formula, symmetry, case, functional, remark, result
Sc2SbTe, R-3m, on the lattice of Sc2SbSe, AM05, -, density of states within about 0.2 eV of the Fermi energy 0.445 states/eV per atom; average band velocity magnitude at E_F 5.652 10⁵ m/s
Nb2C, P-3m1, -2.4% uniaxial strain along [0001], rSCAN, -, density of states within about 0.2 eV of the Fermi energy 0.402 states/eV per atom; average band velocity magnitude at E_F 3.329 10⁵ m/s; elastic strain energy 10.46 meV atom⁻¹; uniaxial tensile stress (negative in compression) -9.827 GPa
YZrBi, I4/mmm, -, WC, -, density of states within about 0.2 eV of the Fermi energy 0.939 states/eV per atom
ordered Ba0.5Sr0.5Zn2, Imm2, -, PBEsol, -, density of states within about 0.2 eV of the Fermi energy 0.611 states/eV per atom; Hill shear modulus 12.80 GPa; VRH-averaged elastic modulus E 34.43 GPa; free-carrier plasma energy averaged over all directions 3.328 eV; mean ρ_0 × λ over crystal directions 21.66 10⁻¹⁶ Ω m²; Poisson's ratio from the Hill-averaged bulk and shear moduli 0.345
Ru2NiAl3, P-3m1, +3% biaxial strain in the (0001) plane, PBEsol, -, "density of states within about 0.2 eV of the Fermi energy 0.245 states/eV per atom; elastic strain energy 28.75 meV atom⁻¹; average in-plane normal stress (+ tensile, − compressive) 11.57 GPa"
AuPdCuSn, I-4m2, -, LDA, -, density of states within about 0.2 eV of the Fermi energy 0.407 states/eV per atom; average band velocity magnitude at E_F 8.268 10⁵ m/s
CoPt2Ni, P2/m, +2.4% biaxial strain in the (001) plane, WC, -, density of states within about 0.2 eV of the Fermi energy 1.344 states/eV per atom; average band velocity magnitude at E_F 2.797 10⁵ m/s; spin polarization around the Fermi energy -70.43 %; highest spin magnetic moment among all atomic sites 1.980 μ_B
MnNi5, Cmmm, +1.12% shear strain between [100] and [010], optB86b-vdW, -, density of states within about 0.2 eV of the Fermi energy 1.175 states/eV per atom; spin polarization around the Fermi energy -28.88 %; highest spin magnetic moment among all atomic sites 3.163 μ_B
Y3PtZn3Si2, P-62m, -, r²SCAN+rVV10, -, density of states within about 0.2 eV of the Fermi energy 0.389 states/eV per atom
CaLaIr2, Fm-3m, -, r²SCAN+rVV10, -, density of states within about 0.2 eV of the Fermi energy 0.507 states/eV per atom; average band velocity magnitude at E_F 7.146 10⁵ m/s
SrSn2Bi, P4/mmm, -, PBEsol, -, density of states within about 0.2 eV of the Fermi energy 0.573 states/eV per atom
TiMoSi4, P4/mmm, -, PBEsol, -, "density of states within about 0.2 eV of the Fermi energy 0.332 states/eV per atom; free-carrier plasma energy averaged over all directions 4.387 eV; ω_p (basal plane) 4.786 eV; Drude plasma frequency for light polarized along c 3.453 eV; mean ρ_0 × λ over crystal directions 14.59 10⁻¹⁶ Ω m²; bulk resistivity × MFP, basal plane 12.56 10⁻¹⁶ Ω m²"
ordered Sn0.2Ge0.8, R3m, -0.8% uniaxial strain along [0001], HSE06, -, density of states within about 0.2 eV of the Fermi energy 0.021 states/eV per atom; elastic strain energy 0.667 meV atom⁻¹; uniaxial tensile stress (negative in compression) -1.068 GPa
Ta2AlC MAX phase, -, "-3% biaxial strain in the (11-20) plane, other dimensions held", LDA, -, density of states within about 0.2 eV of the Fermi energy 0.308 states/eV per atom
ScRhPt2, P4/mmm, -1% uniaxial strain along [100], OFR2, -, density of states within about 0.2 eV of the Fermi energy 0.820 states/eV per atom; average band velocity magnitude at E_F 4.337 10⁵ m/s; elastic strain energy 1.127 meV atom⁻¹; uniaxial tensile stress (negative in compression) -2.171 GPa
Ge3Si2C, P3m1, "+2.4% biaxial strain in the (11-20) plane, other dimensions held", PBEsol, -, "density of states within about 0.2 eV of the Fermi energy 0.096 states/eV per atom; elastic strain energy 14.37 meV atom⁻¹; average in-plane normal stress (+ tensile, − compressive) 5.006 GPa"
AgAl5, C2/m, on the lattice of NiAl5, HSE06, -, density of states within about 0.2 eV of the Fermi energy 0.304 states/eV per atom
Y3Rh2Ag, P4/mmm, "+1.5% biaxial strain in the (001) plane, other dimensions held", PBEsol, doubtful, density of states within about 0.2 eV of the Fermi energy 0.738 states/eV per atom; elastic strain energy 6.292 meV atom⁻¹
Ti4InSnC2, P-6m2, -, PBEsol, -, density of states within about 0.2 eV of the Fermi energy 0.371 states/eV per atom; Hill shear modulus 104.8 GPa; VRH-averaged elastic modulus E 252.9 GPa; C11 295.6 GPa; C12 80.20 GPa; C13 68.24 GPa
NbVPd2, P4/mmm, on the lattice of TaNbPd2, rMS-RPBEl, -, density of states within about 0.2 eV of the Fermi energy 0.958 states/eV per atom; average band velocity magnitude at E_F 3.730 10⁵ m/s
Ti4ZnCoN2, Amm2, -, PBEsol, -, density of states within about 0.2 eV of the Fermi energy 0.600 states/eV per atom
WP, I41md, -, optB88-vdW, -, density of states within about 0.2 eV of the Fermi energy 0.564 states/eV per atom; average band velocity magnitude at E_F 4.499 10⁵ m/s; ΔE (vs. Pnma phase) 11.79 meV atom⁻¹
B2 RuAl, -, -0.5% biaxial strain in the (110) plane, r2SCAN, -, "density of states within about 0.2 eV of the Fermi energy 0.753 states/eV per atom; average band velocity magnitude at E_F 5.845 10⁵ m/s; free-carrier plasma energy averaged over all directions 8.022 eV; mean ρ_0 × λ over crystal directions 5.576 10⁻¹⁶ Ω m²; elastic strain energy 0.878 meV atom⁻¹; average in-plane normal stress (+ tensile, − compressive) -2.199 GPa"
Ti2CoP, Amm2, -, SCAN+rVV10, -, density of states within about 0.2 eV of the Fermi energy 1.097 states/eV per atom; average band velocity magnitude at E_F 2.087 10⁵ m/s